Calculated properties

- Th2(CN2)N2 (Cmce): r²SCAN electronic dielectric constant 6.00, minimum optical phonon frequency at q = 0 90 cm-1, frequency of the highest optical mode at the Γ point (LO–TO splitting included) 2042 cm-1, average frequency of the IR-active modes 168 cm-1
- monoclinic NaVMoO6 (Cm, monoclinic): r²SCAN electronic dielectric constant 3.95, minimum optical phonon frequency at q = 0 113 cm-1, frequency of the highest optical mode at the Γ point (LO–TO splitting included) 1028 cm-1, lowest polar transverse optical phonon frequency ωTO 113 cm-1, Δn(0) 1.94
- monoclinic KNaTi2O5 (Cm, monoclinic): r²SCAN electronic dielectric constant 3.40
- BiSbSe2S (P3m1): r²SCAN electronic dielectric constant 14.57
- orthorhombic HF (Cmc2_1, orthorhombic): r²SCAN electronic dielectric constant 1.77, minimum optical phonon frequency at q = 0 74 cm-1, frequency of the highest optical mode at the Γ point (LO–TO splitting included) 3312 cm-1
- triclinic Y2Zr3O9 (P1, triclinic): r²SCAN electronic dielectric constant 4.49, minimum optical phonon frequency at q = 0 102 cm-1, frequency of the highest optical mode at the Γ point (LO–TO splitting included) 703 cm-1, average frequency of the IR-active modes 254 cm-1
- Li2SiS3 (Cmc21): r²SCAN electronic dielectric constant 4.09
- monoclinic HgGaBSe4 (Pc, monoclinic): r²SCAN electronic dielectric constant 7.88